Formula & Symmetry & System & Theory & Remark & Result \\
\hline
rhombohedral ordered Hg0.75Zn0.25Te & #160 & - & HSE06 & - & energy of formation -0.35 eV/atom \\
tetragonal intermetallic FeRh3Al2 & #123 & - & PBEsol & - & lowest optical phonon at the zone centre (negative if imaginary) 118.7 cm⁻¹ \\
orthorhombic Al3InP2As2 & #38 & uniaxial [100] strain of +3.6% & PET-OMat-S (machine-learned potential) & - & volume 23.9 Å³/atom \\
tetragonal intermetallic Ti4IrAg & #123 & - & vdW-DF2 & - & energy of formation -0.38 eV/atom \\
SrAuCuGe2 & I-4m2 & +2.25% biaxial strain in the (001) plane & PBEsol & - & lattice constant a 4.437 Å; lattice constant c 10.17 Å; density 8.185 g/cm³; mean distance to the nearest neighbour 2.710 Å; shortest distance from Sr to its first shell of neighbours 3.374 Å; longest distance from Sr to its first shell of neighbours 3.382 Å \\
monoclinic cesium rubidium gold antimonide Cs3RbAu2Sb2 & #6 & - & r2SCAN+SOC & - & hole mass (harmonic mean over directions) 1.198 m_e \\
orthorhombic Zn3CdS3Se & #25 & - & SevenNet-l3i5+D3(BJ) (machine-learned potential) & without LO-TO splitting & top optical phonon 309 cm-1 \\
RbCdAsF6 & P312 & - & r2SCAN+D3(BJ)-ATM & - & computed band gap 4.61 eV \\
rhombohedral Mg2Pb2S3Se & #166 & - & r2SCAN & - & density 5.844 g/cm³; mean distance to the nearest neighbour 2.791 Å; lattice constant a 3.955 Å; lattice constant c 40.16 Å; mean distance from the Mg site to its 6 nearest neighbours 2.689 Å \\
orthorhombic intermetallic TiAl2 & #59 & - & optPBE-vdW & - & density of states within about 0.2 eV of the Fermi level 0.696 states/eV per atom \\
ZnZrPbO5 & P-1 & - & PBEsol & without LO-TO splitting & top optical phonon 693 cm-1 \\
cubic indium bismuth nitride In4Bi3N & #215 & - & LDA & - & density of states within about 0.4 eV of the Fermi level 0.477 states/eV per atom \\
cubic RbCs2AsF6 & #225 & - & SOGGA & - & volume 20.7 Å³/atom \\
ZrNb3C4 & Cmmm & - & HSE06 & - & computed band gap 0.00 eV \\
orthorhombic strontium indium gallium selenide SrInGaSe4 & #23 & - & PBEsol & - & mean electronic relative permittivity 7.160; long-wavelength refractive index (mean over directions) 2.676 \\
cubic RhAsS & #198 & - & HSE06 & doubtful: it includes the strain energy of another functional's geometry & energy of formation -0.86 eV/atom \\
BaAu2 & P6/mmm & - & PET-OMAD-S (machine-learned potential) & - & lowest optical phonon at the zone centre (negative if imaginary) 54.06 cm⁻¹ \\
rhombohedral Lu2MgGeO6 & #146 & +2.4% (0001) biaxial strain & r2SCAN & - & computed smallest direct gap 4.535 eV \\
orthorhombic HgCdMg2S2Se2 & #25 & - & PBEsol & - & transverse speed of sound in a polycrystal 1.817 km/s; elastic Debye temperature 207.2 K \\
tetragonal Al4GaAs4Sb & #119 & - & MS-PBEl & - & volume 24.6 Å³/atom \\
HfTi2Al4 & I4/mmm & - & PBEsol & - & volume 16.7 Å³/atom \\
orthorhombic cobalt iridium germanide CoIrGe2 & #26 & - & SevenNet-l3i5 (machine-learned potential) & - & volume 14.5 Å³/atom \\
trigonal intermetallic Nb3Ru2Mo4 & #164 & - & PBEsol & - & volume 15.5 Å³/atom \\
monoclinic TiSrP2O8 & #12 & - & PBEsol & - & energy of formation -2.79 eV/atom \\